Calculated properties

| Formula | Symmetry | System | Theory | (0/+1) defect level above the top of the valence band [eV] | (-1/0) defect level above the top of the valence band [eV] | (-2/-1) defect level above the top of the valence band [eV] |
|---|---|---|---|---|---|---|
| wurtzite AlN | P63mc | Ga on Al's site next to Li on Al's site | PBE0 | 0.83 | 1.49 | 2.19 |